Computed values

WMo2S6 (Cm, monoclinic), +1.5% [010] uniaxial strain by GFN1-xTB (tight binding) -> strain energy per atom 1.873 meV per atom, uniaxial stress (tension positive) 2.256 GPa
CoAgSb4 (P2_1/c, monoclinic) by SevenNet-l3i5 (machine-learned potential) -> lowest ω_opt(Γ) (< 0 if imaginary) 34.80 cm^-1
Ti6IrAu (Pm-3, cubic), -1.5% [001] uniaxial strain by PBEsol -> V/N 15.5 Å³/atom
ordered Hg0.4Mg0.6S0.8Se0.2 (R3m, rhombohedral), -1% (0001) biaxial strain by SevenNet-0 (machine-learned potential) -> V/N 25.0 Å³/atom
ordered Ga0.5Al0.5Sb (P-4m2, tetragonal) by HSE06@PBE -> calculated band gap 0.97 eV
MnVCS (P3m1, trigonal) by PBEsol -> V/N 10.5 Å³/atom
InSbSe3 (Immm, orthorhombic) by PBE -> ρ_calc 6.033 g/cm3, average nearest-neighbor distance 2.838 angstrom, cell length a 4.087 angstrom, unit-cell edge length b 5.842 angstrom, unit-cell parameter c 21.83 angstrom, mean bond length between the In site and its 6 nearest neighbours 2.899 angstrom [measured: InSbSe3 (α, orthorhombic): density 6.16 g/cm³]
Zr2VN3 (Immm, orthorhombic) by SevenNet-l3i5 (machine-learned potential) -> V/N 11.2 Å³/atom